Computed values

compound & theory & TS Zr···Cl distance (bond cleavage) [Å] & forming Cl-Al bond distance at the TS [Å] & rigid-slab imaginary frequency at the first-order saddle point, given as a positive number [cm-1] & q$_{Bader}$(ads) at the TS [e] & E$_{ZPE}$(TS) − E$_{ZPE}$(IS) [eV] \\
\hline
reaction ZrCp2Cl2* + Al(N(CH3)2)2* → ZrCp2Cl* + Al(N(CH3)2)2Cl* on Al-terminated D023-ZrAl3(110) & rev-vdW-DF2 & 2.69 & 3.53 & 20 & -1.38 & 0.02 \\